compound, symmetry, functional, remark, result
Mg2SiSe4, Fd-3m, optB88-vdW, without LO-TO splitting, highest Γ-point phonon frequency 374 cm-1
orthorhombic Zn6S5Se, "Pmm2, #25", HSE06 hybrid DFT, -, mean atomic volume 20.5 A^3/atom